TPSS gives Ta2NbSi6 [No. 21] ((001) plane strained biaxially by +3%, remaining dimensions unchanged) a mean density of states in a window of roughly ±0.2 eV centred on EF of 0.349 states/eV per atom. PET-OMat-S (machine-learned potential) predicts that ZrVHg [No. 107] has a V/N of 19.1 Å^3/atom. vdW-DF-C09 gives ordered YMg1.5Cd2.5 [No. 38] a V/N of 23.7 Å^3/atom. DFT-PBEsol gives AgAuMn2As2 [No. 115] a mean density of states in a window of roughly ±0.2 eV centred on EF of 0.459 states/eV per atom, a near-EF spin polarization of -14.57 % and a largest local spin magnetic moment μ_spin of 3.483 μB. DFT-r2SCAN gives SnWO5 [No. 6] (+0.75% biaxial strain parallel to (010)) a distance from W to its farthest first-shell neighbor of 2.057 Å and a perpendicular strain ε⊥ along the (010) normal of -0.170 %. PW91 gives LiRu3Si2 [No. 191] a magnetic moment of 0.23 μB per atom. DFT-PBE predicts that AuGaSTe [No. 39] has a theoretical band gap Eg of 0.00 eV. MACE-MPA-0 (machine-learned potential) predicts that Mn2PtNi5 [No. 65] (remark: without LO-TO splitting) has a highest Γ-point phonon frequency of 259 cm^-1.